## LaMoO3 (R-3c, no. 167)
r²SCAN+U results
E_form: -2.93 eV per atom

## TeS7 (P212121, no. 19)
r²SCAN+rVV10 results
total magnetic moment per atom: 0.00 Bohr magnetons per atom

## Sc5C3As (Pnnm), no spin
DFT (r2SCAN) results
E_form: -0.82 eV per atom

## NiAl3SiN5 (P21, no. 4)
DFT (r2SCAN) results
E_form: -1.22 eV per atom

## (0001) Mg2Mn3O8 surface (R-3m, no. 166)
DFT (r2SCAN) results
remark: may be polar
surface energy: 1.58 J/m²

## Ca13La3O14 (P4mm, no. 99)
DFT (r2SCAN) results
density ρ: 4.12 g/cc
energy relative to competing phases: 35 meV atom⁻¹
cohesion energy: 5.58 eV per atom
density of states at the Fermi energy: 0.07 per eV per atom

## BeP2O6 (I-42d, no. 122)
DFT (r2SCAN) results
calculated band gap Eg: 7.05 eV

## K3OsNb2O9 (Cmcm, no. 63)
DFT (r2SCAN) results
largest atom-resolved magnetic moment: 1.14 μB
μ0M: 0.00 T
ferromagnetic stabilization energy relative to the lowest competing magnetic order: -182 meV per magnetic atom

## Li3Fe4As4 (P4mm, no. 99), double counting: fixed, kelvin: 600
PBEsol+DMFT at 600 K with a fixed double counting, paramagnetic results
band gap of the paramagnetic state from DMFT: 0.0 eV
DMFT mass enhancement: 3.30
Sommerfeld parameter γ per f.u. in dynamical mean-field theory (DMFT): 70.2 mJ/(mol K²)
max. long-lived local moment mz (DMFT, PM phase): 1.40 μB
largest single-axis instantaneous local moment from dynamical mean-field theory: 2.18 μB

## Zr3RuB4 (Pmmm, no. 47)
DFT (r2SCAN) results
volume per atom: 12.1 A^3/atom

## MgAlSb (Cm, no. 8)
r²SCAN+rVV10 results
E_form: -0.27 eV per atom

## Fe2ScSbS5 (P-1)
r²SCAN+rVV10 results
density ρ: 3.67 g/cc
energy relative to competing phases: 52 meV atom⁻¹
cohesion energy: 4.49 eV per atom